Computed values

We ran PBEsol on trigonal InMnVBr$_6$ in #149 and found that its ρ is 4.444 g/cc, its average nearest-neighbor distance ⟨d$_{NN}$⟩ is 2.608 angstrom, its lattice constant a is 6.669 angstrom, its length of lattice vector c is 6.792 angstrom and its mean Br-site bond distance (CN = 2) is 2.574 angstrom.
Experiment gives unstrained HgS (β (black), F-43m) a density of 7.73 g/cm³ (powder). We ran r²SCAN on zinc blende HgS (uniaxial strain ∥ [001]: -1%) and found that its ρ is 7.425 g/cc, its average nearest-neighbor distance ⟨d$_{NN}$⟩ is 2.566 angstrom, its minimum first-shell coordination distance d$_{min}$ of Hg is 2.566 angstrom, its distance from Hg to its farthest first-shell neighbor is 2.566 angstrom and its average transverse strain is 0.445 %.
When tetragonal ZrPbO$_4$ in #119 is calculated with r²SCAN, the ρ is 6.579 g/cc, the average nearest-neighbor distance ⟨d$_{NN}$⟩ is 2.103 angstrom, the lattice constant a is 4.027 angstrom, the length of lattice vector c is 11.28 angstrom and the mean Pb-site bond distance (CN = 6) is 2.167 angstrom.
When Ru5Pt3 in Amm2 is calculated with r²SCAN, the ρ is 15.99 g/cc, the average nearest-neighbor distance ⟨d$_{NN}$⟩ is 2.680 angstrom, the lattice constant a is 4.363 angstrom, the lattice constant b is 5.484 angstrom, the length of lattice vector c is 9.467 angstrom and the mean Pt-site bond distance (CN = 12) is 2.719 angstrom.
We ran HSE06 on monoclinic Sn$_4$AsI$_5$ in #12 and found that its ρ is 5.118 g/cc, its average nearest-neighbor distance ⟨d$_{NN}$⟩ is 3.065 angstrom, its lattice constant a is 19.78 angstrom, its lattice constant b is 4.445 angstrom, its length of lattice vector c is 8.957 angstrom and its conventional unit cell angle β is 102.6 degrees.
We ran r²SCAN on tetragonal HgCaC$_4$N$_4$S$_4$ in #82 and found that its ρ is 2.776 g/cc, its average nearest-neighbor distance ⟨d$_{NN}$⟩ is 1.491 angstrom, its lattice constant a is 11.89 angstrom and its mean Ca-site bond distance (CN = 4) is 2.357 angstrom.
We ran r²SCAN on In2Ga2AlAs2Sb3 in Cm and found that its ρ is 5.287 g/cc, its average nearest-neighbor distance ⟨d$_{NN}$⟩ is 2.583 angstrom, its lattice constant a is 14.32 angstrom, its lattice constant b is 4.327 angstrom, its length of lattice vector c is 10.60 angstrom and its conventional unit cell angle β is 119.3 degrees.
We ran r²SCAN+rVV10 on trigonal ZrPt$_2$Se$_4$Te$_2$ in #164 and found that its ρ is 8.045 g/cc, its average nearest-neighbor distance ⟨d$_{NN}$⟩ is 2.627 angstrom, its lattice constant a is 3.840 angstrom, its length of lattice vector c is 17.01 angstrom and its mean Zr-site bond distance (CN = 6) is 2.711 angstrom.
We ran r²SCAN on cubic CdAl$_2$ in #225 and found that its ρ is 4.400 g/cc, its average nearest-neighbor distance ⟨d$_{NN}$⟩ is 2.732 angstrom, its lattice constant a is 6.309 angstrom and its mean Cd-site bond distance (CN = 8) is 2.732 angstrom.
We ran r²SCAN+D3(BJ) on Sc3SbSe2Te4 in R3m and found that its ρ is 5.353 g/cc, its average nearest-neighbor distance ⟨d$_{NN}$⟩ is 2.812 angstrom, its lattice constant a is 4.077 angstrom, its length of lattice vector c is 59.79 angstrom and its mean Sc-site bond distance (CN = 6) is 2.869 angstrom.
When cubic ordered Hf$_{0.25}$Zr$_{0.75}$C in #221 is calculated with PBEsol, the ρ is 8.237 g/cc, the average nearest-neighbor distance ⟨d$_{NN}$⟩ is 2.327 angstrom, the lattice constant a is 4.654 angstrom, the average distance d$_{avg}$ from Zr to the 6 nearest atoms is 2.327 angstrom and the average distance d$_{avg}$ from Hf to the 6 nearest atoms is 2.327 angstrom.
Measurements on HfSiO4 (I41/a) find a density of 7.76 g/cm³ (scheelite type) and a = 4.719, c = 10.433 Å (scheelite type). We ran r²SCAN on scheelite-type HfSiO$_4$ and found that its ρ is 7.712 g/cc, its average nearest-neighbor distance ⟨d$_{NN}$⟩ is 1.730 angstrom, its lattice constant a is 4.720 angstrom and its mean Hf-site bond distance (CN = 8) is 2.194 angstrom.